r2SCAN meta-GGA gives YAgSn2 [P4/mmm] a permittivity at 633 nm (ε1) of -12 and a permittivity at 633 nm (ε2) of 19. r2SCAN meta-GGA predicts that intermetallic Y2Ga2Sn [P4/mbm] has a permittivity at 633 nm (ε1) of 2.8 and a permittivity at 633 nm (ε2) of 25. r2SCAN meta-GGA predicts that intermetallic Sc6Ag5Au [Cmmm] has a permittivity at 633 nm (ε1) of -2.3 and a permittivity at 633 nm (ε2) of 6.0. r2SCAN+rVV10 predicts that antifluorite potassium hexabromoiridate(IV) has a permittivity at 633 nm (ε1) of 4.2 and a permittivity at 633 nm (ε2) of 0.22. r2SCAN+U predicts that MnPaGe2O8 [I-4m2] has a permittivity at 633 nm (ε1) of 3.1 and a permittivity at 633 nm (ε2) of 0.91. r2SCAN meta-GGA predicts that intermetallic Ti4Mo5 [C2/m] has a permittivity at 633 nm (ε1) of -1.2 and a permittivity at 633 nm (ε2) of 28. r2SCAN meta-GGA gives intermetallic IrPd2Ga2 [Cmmm] a permittivity at 633 nm (ε1) of -0.97 and a permittivity at 633 nm (ε2) of 16. r2SCAN meta-GGA gives Pt4GeSi [P4/mmm] a permittivity at 633 nm (ε1) of -6.2 and a permittivity at 633 nm (ε2) of 17. r2SCAN meta-GGA predicts that Zr5O2N [C2/c] has a permittivity at 633 nm (ε1) of 3.5 and a permittivity at 633 nm (ε2) of 17. r2SCAN meta-GGA predicts that the barium bismuth iridium oxide Ba2BiIrO6 [Fm-3m] has a permittivity at 633 nm (ε1) of 7.7 and a permittivity at 633 nm (ε2) of 0.29. r2SCAN meta-GGA predicts that Ca2AgGe [P4/mmm] has a permittivity at 633 nm (ε1) of -6.8 and a permittivity at 633 nm (ε2) of 12. r2SCAN meta-GGA gives the dysprosium cobalt boride DyCo4B [P6/mmm] a permittivity at 633 nm (ε1) of -6.0 and a permittivity at 633 nm (ε2) of 23. r2SCAN meta-GGA gives intermetallic HfPdAgZn [F-43m] a permittivity at 633 nm (ε1) of -4.7 and a permittivity at 633 nm (ε2) of 7.1. r2SCAN meta-GGA predicts that the yttrium ruthenium phosphide YRu6P4 [P-6m2] has a permittivity at 633 nm (ε1) of 6.2 and a permittivity at 633 nm (ε2) of 22. r2SCAN meta-GGA predicts that Hf4InGaP2 [P-6m2] has a permittivity at 633 nm (ε1) of 4.7 and a permittivity at 633 nm (ε2) of 19. r2SCAN meta-GGA predicts that intermetallic La2NiCu3 [Pmm2] has a permittivity at 633 nm (ε1) of -6.3 and a permittivity at 633 nm (ε2) of 15. r2SCAN meta-GGA gives intermetallic LaMg2Ru [Pnma] a permittivity at 633 nm (ε1) of 4.6 and a permittivity at 633 nm (ε2) of 19. r2SCAN meta-GGA gives intermetallic YCoAl11 [C2/m] a permittivity at 633 nm (ε1) of -18 and a permittivity at 633 nm (ε2) of 32. r2SCAN meta-GGA gives YHfSi [P4/nmm] a permittivity at 633 nm (ε1) of 8.0 and a permittivity at 633 nm (ε2) of 16. r2SCAN meta-GGA gives MgV2Ir3 [P4/mmm] a permittivity at 633 nm (ε1) of 0.75 and a permittivity at 633 nm (ε2) of 29. r2SCAN meta-GGA predicts that intermetallic La3Ni2Zn2 [C2/m] has a permittivity at 633 nm (ε1) of -6.4 and a permittivity at 633 nm (ε2) of 17. r2SCAN meta-GGA predicts that intermetallic SrGa2Al2 [I4/mmm] has a permittivity at 633 nm (ε1) of 16 and a permittivity at 633 nm (ε2) of 26. r2SCAN meta-GGA predicts that TaPtSi [Pnma] has a permittivity at 633 nm (ε1) of 5.9 and a permittivity at 633 nm (ε2) of 20. r2SCAN meta-GGA predicts that intermetallic ZrTi3Ru4 [Pmmm] has a permittivity at 633 nm (ε1) of 18 and a permittivity at 633 nm (ε2) of 34.